Simulation summary

Compound & Space group & Case & Functional & Remark & Result \\
\hline
zinc-blende GaAs & F-43m & interstitial Ag, in its lowest form at each charge & DD-r2SCAN & - & relaxation volume of the defect with charge +1, electron chemical potential at the VBM 17.8 Å^3; relaxation volume in charge state +1 with the Fermi level at the conduction band minimum 36.1 Å^3; sensitivity of the defect formation energy to biaxial tensile strain in the (001) plane, charge state +1, electron chemical potential at the VBM -95 meV/%; first derivative of the defect formation energy with respect to tensile strain, [110] uniaxial stress, q = +1, Fermi level pinned at the top of the valence band -47 meV/% \\
amorphous GaZnO_x (Ga/Zn = 1/1) & - & Ga atom (bonded to 4 O at 1.82 to 1.90 Å), defect-free, melt-quenched sample 5 & DFT (r2SCAN) & such values missed their lab check; a learned potential made the glass & gallium-71 quadrupolar coupling C_Q 10.9 MHz; EFG asymmetry parameter η 0.68 \\
dissociation of adsorbed Si$_{2}$Cl$_{6}$ into adsorbed SiCl$_{2}$SiCl$_{3}$ and adsorbed Cl on the Si-terminated (011) surface of PtSi (b < a < c setting) precovered with 15.8 Si per nm² & - & in-plane cell area 1.58 nm² & r2SCAN+rVV10//rev-vdW-DF2 & the same calculation in rev-vdW-DF2 missed its lab check on clean surfaces' barriers; the search may have missed a lower arrangement of the layer; DFT didn't follow the whole path & activation barrier relative to the adsorbed reactant 0.56 eV; E$_{a}$,app (from the gas-phase reactant) -0.05 eV \\
bare RuO2(110) & - & ordered monolayer of the amine C4H11N (R-NH2 → RNH2*, R = butyl) & rev-vdW-DF2 & this kind of calculation missed its lab check; r2SCAN+rVV10's magnetism here may be an artefact; at one density or more, without spin, though the layer may be magnetic & grafting density σ with minimum energy per molecule (σ = 2.55, 3.4 or 5.1) 2.55 molecules/nm² \\